We ran r2SCAN+rVV10 on rhombohedral Bi2K4Rb [#166] and found that its theoretical energy gap is 0.00 eV.
We ran PBEsol on orthorhombic Bi2LaSbO6 [#36] and found that its formation energy per atom is -1.83 eV atom⁻¹.
We ran DD-r2SCANH with spin-orbit coupling on Cs2VOF5 [I4mm] and found that its theoretical energy gap is 8.00 eV.
We ran r²SCAN on CaZnNCl [P63mc] and found that its formation energy per atom is -1.22 eV atom⁻¹.
We ran r²SCAN on orthorhombic GaRbGe2O6 [#20] and found that its crystallographic density Dx is 3.84 g/cc, its ΔE vs. competing phases is 58 meV per atom and its cohesive energy (E_coh) is 4.75 eV atom⁻¹.
When tetragonal BeTaB [#109] is calculated with r²SCAN, the ρph(300 K) along the best-conducting direction (r2SCAN) is 10.05 uOhm cm.
We ran PBEsol on LiRhAl2 [Fm-3m] (wavelength: 633, thickness: 10) and found that its yellowness (b*) is 3, its C* value in CIELAB colour space is 21, its α_sol (flat surface) is 31 %, its daylight transmittance at a film thickness of 10 nm is 58 %, its width of the energy window where the principal components of Re ε differ in sign is 0.00 eV and its 633 nm reflectivity contrast between light polarizations is 0 points.
When rhombohedral GaCu2Sr [#166] is calculated with r2SCAN+rVV10, from the Fermi surface, the direction-averaged plasma frequency is 5.81 eV.
When orthorhombic Be2NiCo2B [#63] is calculated with r²SCAN, the formation energy per atom is -0.29 eV atom⁻¹.
We ran PBEsol on orthorhombic La2PbSeS3 [#62] and found that its formation energy per atom is -1.70 eV atom⁻¹.
We ran DD-RSH-CAM with spin-orbit coupling on InBr [Cmcm] and found that its theoretical bandgap difference (lowest direct − fundamental, DD-RSH-CAM) is 0.34 eV.
When tetragonal In2Ba3O6 [#139] is calculated with r²SCAN, the minimum direct band gap in r2SCAN (starting point of the model) is 1.96 eV.
We ran HSE06+D3 on Te3SeO8 [P21] and found that its formation energy per atom is -0.91 eV atom⁻¹.
We ran r²SCAN on tetragonal PdBeS2 [#115] and found that its formation energy per atom is -0.83 eV atom⁻¹.
We ran r²SCAN on hexagonal Bi2CoZr6 [#189] and found that its mean atomic volume is 22.1 A^3/atom.
We ran r2SCAN+rVV10 on Cs2Ba2NH3 [R-3m] and found that its mean atomic volume is 26.1 A^3/atom.
We ran HSE06 on orthorhombic ZrPI [#59] and found that its theoretical energy gap is 0.45 eV.
We ran r²SCAN on cubic Al2Li [#227] and found that its crystallographic density Dx is 1.84 g/cc, its ΔE vs. competing phases is 94 meV per atom, its cohesive energy (E_coh) is 2.96 eV atom⁻¹ and its N(EF) is 0.37 per eV per atom.
When LiNiAl2 [Fm-3m] is calculated with r²SCAN, the mean atomic volume is 12.4 A^3/atom.
We ran PBE on orthorhombic MgScGe [#62] (wavelength: 633, thickness: 10) and found that its lowest principal plasma energy is 2.39 eV, its reflectivity at 633 nm is 50 %, its plasmonic FOM (−Re ε/Im ε) at 633 nm is 0.00, its CIE L* is 77, its colour coordinate a* is -1 and its yellowness (b*) is -2.
We ran r2SCAN with independent particles and r2SCAN's gap on orthorhombic RbGeSiH [#31] and found that its ε∞ (IPA) is 7.94 and its spread in the absorption edge across light polarizations is 0.07 eV.
We ran r2SCAN+rVV10 on tetragonal TlBiTe2 (thallium bismuth telluride) [#141] and found that its magnetization M is 0.00 μB per atom.
When ε-vanadyl phosphate [#9] is calculated with DD-r2SCANH, the theoretical energy gap is 4.13 eV.
When trigonal YKGe4 [#164] is calculated with r²SCAN, the magnetization M is 0.00 μB per atom.